DFT results

| Crystal | Case | Functional | Remark | Result |
|---|---|---|---|---|
| amorphous Si<sub>3</sub>N<sub>4</sub>, surface groups: 4.3 NH<sub>2</sub>/nm² + 4.3 NH/nm² | reaction [C4H7O2]* + Mo(CO)6 → [C4H7O2]Mo(CO)5* + CO at a full inhibitor layer of butanoic acid (bound by nPrCOOH + NH2* → C4H7O2* + NH3; 4.3 per nm²), 1.16 nm² cell | optB88-vdW//r²SCAN+rVV10 | not checked against measurements; its edge-sharing tetrahedra may be unusually reactive; one patch of a glass that a learned potential made; the slab has a lower form | TS energy relative to separated reactants 0.64 eV; activation energy from the adsorbed state 1.30 eV; reaction energy with the products still adsorbed, referenced to the separated reactants 0.18 eV; energy of the separated products relative to the separated reactants 0.20 eV |
| clean (110) facet of W | reaction Hf(OtBu)4 → C16H35HfO4* + H* (by C-H scission; Hf(OtBu)4 = tetrakis(tert-butoxo)hafnium) at a full inhibitor layer of ethanol (bound by EtOH → C2H5O* + ½ H2; 6.7 per nm²), less one molecule per cell,, 1.48 nm² cell | r²SCAN+rVV10 | not checked against measurements; an unconfirmed saddle; the inhibitors move aside, over an unknown barrier; the reference layer relaxed to a lower form | TS energy relative to separated reactants 1.13 eV; activation energy from the adsorbed state 2.07 eV; shift of the transition-state energy by the inhibitor, inhibited less uninhibited surface, each at its best site 4.04 eV |
| clean TiN(100) surface | reaction Ru(EtCp)(dmpd) → Ru(dmpd)* + EtCp* (Ru(EtCp)(dmpd) = (2,4-dimethylpentadienyl)(ethylcyclopentadienyl)ruthenium) at a full inhibitor layer of butanal (bound by butanal → C4H7O* + ½ H2; 5.6 per nm²), less one molecule per cell,, 1.78 nm² cell | rev-vdW-DF2//r²SCAN+rVV10 | not checked against measurements; a structure isn't fully relaxed; a surface atom is drawn up, over an unknown barrier; from a constrained structure, not a true saddle; its electronic state is in doubt | TS energy relative to separated reactants 6.49 eV; activation energy from the adsorbed state 7.07 eV; shift of the transition-state energy by the inhibitor, inhibited less uninhibited surface, each at its best site 5.87 eV |
| hydrogenated amorphous SiCN with 21 atomic percent hydrogen (simulated as Si<sub>46</sub>N<sub>32</sub>C<sub>26</sub>H<sub>28</sub>) | reaction Si-H + NH3 → Si-NH2 + H2 of one molecule with one Si-H bond, at one 1.49 Å bond picked for a low transition state, with the attacked Si bonded to 1 H and 3 N, and the leaving H to 1 Si | r²SCAN on r²SCAN+rVV10 geometries | barely checked against measurements; the glass is a bond-switching model; other bonds change too; this glass's gap and easiest reactions may be those of defects; probably about 0.2 eV too low, to judge by coupled cluster on molecules; the highest of 2 saddles | saddle-point energy (isolated molecule + pristine glass taken as zero) 0.77 eV; barrier height from the molecule's lowest-energy configuration adjacent to the bond 1.02 eV |
| SiOCH, modeled as methylated amorphous SiO<sub>2</sub> with 2.8 Si-CH<sub>3</sub> and 1.4 OH per nm² | reaction [C4H9O3P]H* + Ru(EtCp)2 → [C4H9O3P]Ru(EtCp)* + EtCpH (Ru(EtCp)2 = bis(ethylcyclopentadienyl)ruthenium) at a full inhibitor layer of butylphosphonic acid (bound by BuPO3H2 + OH* → PC4H10O3* + H2O; 0.7 per nm²), 1.45 nm² cell | rev-vdW-DF2//r²SCAN+rVV10 | not checked against measurements; one patch of a glass that a learned potential made; the slab may have a lower form | TS energy relative to separated reactants 1.11 eV; activation energy from the adsorbed state 1.94 eV; reaction energy with the products still adsorbed, referenced to the separated reactants 0.10 eV; energy of the separated products relative to the separated reactants 1.55 eV |
| clean (110) facet of Mo | reaction Mo(cht)(CO)3 → Mo(cht)(CO)2* + CO* (Mo(cht)(CO)3 = tricarbonyl(cycloheptatriene)molybdenum) at a full inhibitor layer of 3-hexyne (bound by hexyne → C6H9* + ½ H2; 3.3 per nm²), less one molecule per cell,, 1.54 nm² cell | rev-vdW-DF2//r²SCAN+rVV10 | not checked against measurements; a spectator ligand has slipped on or left its metal; from a constrained structure, not a true saddle | TS energy relative to separated reactants -1.92 eV; shift of the transition-state energy by the inhibitor, inhibited less uninhibited surface, each at its best site 3.02 eV |
| bare Ru(0001) | reaction Ru(EtCp)2 → C14H17Ru* + H* (by C-H scission; Ru(EtCp)2 = bis(ethylcyclopentadienyl)ruthenium) at a full inhibitor layer of N,N-dimethylaniline (bound by PhNMe2 → C8H10N* + ½ H2; 1.9 per nm²), less one molecule per cell,, 1.57 nm² cell | r²SCAN+rVV10 | not checked against measurements; from a constrained structure, not a true saddle | TS energy relative to separated reactants -1.17 eV; shift of the transition-state energy by the inhibitor, inhibited less uninhibited surface, each at its best site 1.12 eV |
| amorphous Si2N2O | reaction Si-N + NH3 → Si-NH2 + H-N of one molecule with one Si-N bond, at one 1.76 Å bond picked for a low transition state, with the attacked Si bonded to 2 O and 2 N, and the leaving N to 3 Si at angles of 116° and 130° to the bond | r²SCAN on r²SCAN+rVV10 geometries | barely checked against measurements; a learned potential made the glass; probably about 0.2 eV too low, to judge by coupled cluster on molecules | saddle-point energy (isolated molecule + pristine glass taken as zero) 0.70 eV; barrier height from the molecule's lowest-energy configuration adjacent to the bond 0.56 eV |
| non-crystalline HfO<sub>2</sub> with 6.7 surface OH groups per square nanometer | reaction [C2H5S]* + HfCp(NMe2)3 → NMe2* + [C2H5S]Hf(C5H5)(NMe2)2 (HfCp(NMe2)3 = (cyclopentadienyl)tris(dimethylamido)hafnium) at a full inhibitor layer of ethanethiol (bound by EtSH + OH* → C2H5S* + H2O; 3.3 per nm²), less one molecule per cell,, 1.19 nm² cell | optB88-vdW//r²SCAN+rVV10 | not checked against measurements; a lower path may exist; from a constrained structure, not a true saddle; one patch of a glass that a learned potential made; the products lie above the transition state | TS energy relative to separated reactants -0.44 eV |
| hydrogenated amorphous SiCN with 39 atomic percent hydrogen (simulated as Si<sub>36</sub>N<sub>22</sub>C<sub>28</sub>H<sub>54</sub>) | reaction Si-CH3 + HF → Si-F + CH4 of one molecule with one Si-CH3 bond, lowest found in a search over such bonds | r²SCAN on r²SCAN+rVV10 geometries | barely checked against measurements; the glass is a bond-switching model; probably about 0.2 eV too low, to judge by coupled cluster on molecules | saddle-point energy (isolated molecule + pristine glass taken as zero) 1.16 eV |
| hydroxylated wz-ZnO(0001) with 5.6 bridging OH per nm² | reaction O-H* + WF6 → O-WF5* + HF (first ligand exchange), 1.08 nm² cell | HSE06-D3(BJ)//r²SCAN+rVV10 | r2SCAN+rVV10 missed its lab check on barriers; a higher saddle may lie on the way; the polar slab has an unscreened field | transition state energy with respect to the isolated reactants -1.33 eV; reverse reaction barrier relative to the adsorbed product state 1.23 eV |
| GeO<sub>2</sub> with an amorphous structure | reaction Ge-O + H2O → Ge-OH + H-O of one molecule with one Ge-O bond, at one 1.77 Å bond picked for a low transition state and for a low product, with the attacked Ge bonded to 4 O, and the leaving O to 2 Ge at an angle of 114° to the bond | rev-vdW-DF2 on r²SCAN+rVV10 geometries | barely checked against measurements; a learned potential made the glass; probably about 0.2 eV too low, to judge by coupled cluster on molecules | saddle-point energy (isolated molecule + pristine glass taken as zero) -0.04 eV; barrier height from the molecule's lowest-energy configuration adjacent to the bond 0.47 eV |
| hydroxylated monoclinic ZrO2(-111), with 4.5 bridging OH per nm² | reaction O-H* + MoO2Cl2 → O-MoO2Cl* + HCl at a full inhibitor layer of ethanol (bound by EtOH + OH* → C2H5O* + H2O; 4.5 per nm²), less one molecule per cell,, 1.33 nm² cell | ωB97M-V//r²SCAN+rVV10 | not checked against measurements; a higher saddle may lie on the way; an unconfirmed saddle | TS energy relative to separated reactants -2.00 eV; activation energy from the adsorbed state 0.36 eV; shift of the transition-state energy by the inhibitor, inhibited less uninhibited surface, each at its best site 0.15 eV |
| amorphous Al2O3 with 7.2 OH per nm² | reaction O-H* + HfCl4 → O-HfCl3* + HCl at a full inhibitor layer of ethanol (bound by EtOH + OH* → C2H5O* + H2O; 5.4 per nm²), less one molecule per cell,, 1.11 nm² cell | optB88-vdW//r²SCAN+rVV10 | not checked against measurements; one patch of a glass that a learned potential made; the slab has a lower form | TS energy relative to separated reactants -0.56 eV; activation energy from the adsorbed state 0.98 eV; shift of the transition-state energy by the inhibitor, inhibited less uninhibited surface, each at its best site 0.96 eV; reaction energy with the products still adsorbed, referenced to the separated reactants -0.65 eV; energy of the separated products relative to the separated reactants -0.83 eV |
| hydrogenated amorphous silicon carbide (SiC:H) with 42% H (modelled as Si40C44H60) | reaction Si-H + H2O → Si-OH + H2 of one molecule with one Si-H bond, lowest found in a search over such bonds | r²SCAN on r²SCAN+rVV10 geometries | barely checked against measurements; the glass is a bond-switching model; probably about 0.2 eV too low, to judge by coupled cluster on molecules | saddle-point energy (isolated molecule + pristine glass taken as zero) 1.37 eV |
| non-crystalline Ta<sub>2</sub>O<sub>5</sub> with 4.7 surface OH groups per square nanometer | reaction O-H* + Ru(tmm)(CO)3 → O-Ru(CO)3(tmm·H)* (Ru(tmm)(CO)3 = tricarbonyl(trimethylenemethane)ruthenium) at a full inhibitor layer of (dimethylamino)trimethylsilane (bound by SiMe3(NMe2) + H* → SiC3H9* + C2H7N; 3.9 per nm²), less one molecule per cell,, 1.27 nm² cell | ωB97M-V//r²SCAN+rVV10 | not checked against measurements; one patch of a glass that a learned potential made; the slab has a lower form | TS energy relative to separated reactants 1.27 eV; activation energy from the adsorbed state 1.78 eV; shift of the transition-state energy by the inhibitor, inhibited less uninhibited surface, each at its best site 1.03 eV; reaction energy with the products still adsorbed, referenced to the separated reactants 0.27 eV |